We ran PBE0@PBE on a two-dimensional structure of Nb₄SiSe₄ (remark: doubtful: the step to a band edge, which was taken from another method's bands, may not hold here) and found that its valence band maximum below the vacuum level is 5.63 eV.
We ran PBE0@PBE on a two-dimensional structure of AsSbSe₂Te (remark: doubtful) and found that its valence band maximum below the vacuum level is 5.96 eV.
We ran HSE06@PBE on a two-dimensional structure of KBiCl₄ and found that its valence band maximum below the vacuum level is 8.05 eV.
When a two-dimensional structure of AuBr (gold(I) bromide) (uniaxial strain of +6% in the sheet plane, transverse to the shortest primitive vector) is calculated with TPSS, the valence band maximum below the vacuum level is 5.43 eV.
When a two-dimensional structure of MgO (magnesium oxide) is calculated with HSE, the valence band maximum below the vacuum level is 6.36 eV.
We ran PBE+D3(BJ) on a two-dimensional structure of BiSb₃Se₂Te₄ (-0.5% in-plane biaxial strain) and found that its valence band maximum below the vacuum level is 5.00 eV.
When a two-dimensional structure of MoS₂ (molybdenum disulphide) (+1% in-plane biaxial strain) is calculated with HSE, the valence band maximum below the vacuum level is 6.40 eV.
When a two-dimensional structure of ordered Sn₀.₅Ge₀.₅Se is calculated with HSE, the valence band maximum below the vacuum level is 5.07 eV.
When a two-dimensional structure of PdTe₂ (palladium ditelluride) (+1% in-plane biaxial strain) is calculated with r²SCAN, the valence band maximum below the vacuum level is 5.36 eV.
When a sheet of GeBr2 is calculated with r²SCAN, the valence band maximum below the vacuum level is 6.73 eV.
We ran GGA-PBE on a two-dimensional structure of InS (indium monosulfide) (ΔL/L0 = +1.6% along the in-plane direction orthogonal to a shortest lattice vector, other dimensions clamped) and found that its valence band maximum below the vacuum level is 6.30 eV.
We ran HSE on a two-dimensional structure of ordered AlSe₀.₅S₀.₅ (lattice fixed to that of Ga₂SeS) and found that its valence band maximum below the vacuum level is 6.51 eV.
When a sheet of MoSSe is calculated with DFT-LDA (remark: doubtful), the valence band maximum below the vacuum level is 6.23 eV.
We ran GGA-PBE on a two-dimensional structure of Sb₂Te₃ (antimony(III) telluride) and found that its valence band maximum below the vacuum level is 5.01 eV.
When a two-dimensional structure of PtSe₂ (platinum diselenide) is calculated with GGA-PBEsol, the valence band maximum below the vacuum level is 5.73 eV.
When a sheet of Hf3ZrSe4Te4 is calculated with r²SCAN, the valence band maximum below the vacuum level is 4.88 eV.
We ran PBE0@PBE on a two-dimensional structure of WSSe (-1.6% in-plane biaxial strain) (remark: doubtful) and found that its valence band maximum below the vacuum level is 6.32 eV.
When a two-dimensional structure of MnBi₂Te₄ (+6% in-plane biaxial strain) is calculated with GGA-PBE, the valence band maximum below the vacuum level is 4.98 eV.
When a two-dimensional structure of GeO (germanium monoxide) is calculated with GGA-PBE, the valence band maximum below the vacuum level is 5.47 eV.
We ran GGA-PBEsol on a two-dimensional structure of P (phosphorus) and found that its valence band maximum below the vacuum level is 4.93 eV.
We ran DFT-LDA on a sheet of BiAsSe2Te (+2% biaxial strain in its plane) (remark: doubtful) and found that its valence band maximum below the vacuum level is 6.21 eV.
We ran GGA-PBEsol on a two-dimensional structure of Bi₅SbS₉ and found that its valence band maximum below the vacuum level is 6.11 eV.
We ran AM05 on a two-dimensional structure of Hg₂MoO₄ (mercurous molybdate) and found that its valence band maximum below the vacuum level is 6.51 eV.
We ran HSE06@PBE on a sheet of WS2 (+1.6% uniaxial strain in its plane, at right angles to a shortest lattice vector) and found that its valence band maximum below the vacuum level is 5.92 eV.
We ran GGA-PBEsol on a two-dimensional structure of ordered PtS₀.₅Se₁.₅ (-2% in-plane biaxial strain) (remark: doubtful) and found that its valence band maximum below the vacuum level is 5.54 eV.
We ran GGA-PBEsol on a sheet of Bi2OTe2 and found that its valence band maximum below the vacuum level is 4.96 eV.
When a two-dimensional structure of ordered HfSe₀.₇₅S₁.₂₅ (-2.4% in-plane biaxial strain) is calculated with HSE06@PBE, the valence band maximum below the vacuum level is 6.04 eV.
We ran GGA-PBE on a two-dimensional structure of HfZrTiSe₆ and found that its valence band maximum below the vacuum level is 5.38 eV.
We ran HSE03 on a two-dimensional structure of GaSbSeTe₂ (remark: doubtful) and found that its valence band maximum below the vacuum level is 4.74 eV.
We ran RPBE on a two-dimensional structure of ordered WSe₁.₅Te₀.₅ (+1.6% in-plane biaxial strain) (remark: doubtful) and found that its valence band maximum below the vacuum level is 4.69 eV.
When a two-dimensional structure of BiSbSe₃ (+4.8% in-plane biaxial strain) is calculated with WC, the valence band maximum below the vacuum level is 5.72 eV.
We ran r²SCAN on a two-dimensional structure of TeI (tellurium monoiodide) and found that its valence band maximum below the vacuum level is 5.61 eV.